First-principles data

Formula, Symmetry, Method, Result
Ag2SnSe2S, "Cmc2_1, orthorhombic", r2SCAN meta-GGA, "calculated smallest direct band-gap energy Eg,dir 0.33 eV"
CuGeON, "Pmc2_1, orthorhombic", HSE06 hybrid DFT, calculated band gap 2.31 eV